Simulation summary

Crystal  Symmetry  System  Functional  Remark  Result
NiPtCoMn  -  slab cut parallel to the (110) plane, about 8 Å thick (on the ordered crystal's own axes), with W for the outermost Mn  AM05  -  DOS near E_F (about ±0.2 eV) 1.231 states/eV per atom; spin polarization around the Fermi energy -30.70 %; largest atomic spin magnetic moment 2.539 Bohr magnetons
rock-salt ScSe  Fm-3m  (001) surface, 10.8 Å film  PBE  -  DOS near E_F (about ±0.2 eV) 0.640 states/eV per atom
NbZrCN  R3m, rhombohedral  -  PBEsol  -  DOS near E_F (about ±0.2 eV) 0.329 states/eV per atom; avg. Fermi velocity v_F 6.750 10⁵ m/s
VTa2C3  Immm, orthorhombic  -  PBEsol  -  DOS near E_F (about ±0.2 eV) 0.427 states/eV per atom
(001)-oriented NiCoSi2 surface  P21, monoclinic  13.3 Å film  vdW-DF2  -  DOS near E_F (about ±0.2 eV) 0.473 states/eV per atom
(001)-oriented LiGe surface  I41/amd, tetragonal  17.1 Å film  PBE  -  DOS near E_F (about ±0.2 eV) 0.203 states/eV per atom
NbMo5  Cmmm  (010) surface, 8.9 Å film  PBE  -  DOS near E_F (about ±0.2 eV) 0.869 states/eV per atom
(110)-oriented B2 FeAl surface  -  10.1 Å film  PBEsol  -  DOS near E_F (about ±0.2 eV) 1.001 states/eV per atom; spin polarization around the Fermi energy -55.04 %; largest atomic spin magnetic moment 1.857 Bohr magnetons
(110)-oriented tetragonal SnP surface  -  13.5 Å film  PBEsol+D3  doubtful  DOS near E_F (about ±0.2 eV) 0.413 states/eV per atom
(11-20)-oriented MoN surface  P63/mmc, hexagonal  7.1 Å film  PBE  -  DOS near E_F (about ±0.2 eV) 0.617 states/eV per atom
MoGeSi  I4mm  -  optB88-vdW  -  DOS near E_F (about ±0.2 eV) 0.126 states/eV per atom
(010)-oriented NiPdSi surface  Amm2, orthorhombic  5.6 Å film  PBEsol  -  DOS near E_F (about ±0.2 eV) 0.407 states/eV per atom
vaesite (NiS2)  -  (110) surface, 5.9 Å film  r²SCAN  -  DOS near E_F (about ±0.2 eV) 0.657 states/eV per atom
(100)-oriented Al4CuRu surface  I422, tetragonal  6.0 Å film  PBE  -  DOS near E_F (about ±0.2 eV) 0.668 states/eV per atom
SnTiS2Se2  C2/m, monoclinic  2D sheet, 2 layers  PBE+D3(BJ)  -  DOS near E_F (about ±0.2 eV) 0.237 states/eV per atom
HfMoSi  Pnma  (001) surface, 4.1 Å film  PBEsol  -  DOS near E_F (about ±0.2 eV) 0.898 states/eV per atom
(110)-oriented WGeSi surface  I4mm, tetragonal  9.2 Å film  rev-vdW-DF2  -  DOS near E_F (about ±0.2 eV) 0.617 states/eV per atom
Mo2WTa  Fm-3m, cubic  -  LDA (VWN)  -  DOS near E_F (about ±0.2 eV) 0.464 states/eV per atom; avg. Fermi velocity v_F 7.275 10⁵ m/s
fluorite-type CoSi2  Fm-3m  -  r²SCAN  -  DOS near E_F (about ±0.2 eV) 0.319 states/eV per atom; avg. Fermi velocity v_F 7.953 10⁵ m/s
Ta2Nb2C3  R3m  (11-20) surface, 7.8 Å film  PBEsol  -  DOS near E_F (about ±0.2 eV) 0.672 states/eV per atom
HfTeS2  P21/m, monoclinic  2D sheet, 2 layers  PBE+D3(BJ)  -  DOS near E_F (about ±0.2 eV) 0.136 states/eV per atom
CaGe  Cmcm, orthorhombic  -  r²SCAN  -  DOS near E_F (about ±0.2 eV) 0.349 states/eV per atom
Zr2CSn MAX phase  P63/mmc  -  LDA  -  DOS near E_F (about ±0.2 eV) 0.393 states/eV per atom
(010)-oriented BiIn2Au3 surface  C2/m, monoclinic  8.1 Å film  PBEsol+D3(BJ)  -  DOS near E_F (about ±0.2 eV) 0.377 states/eV per atom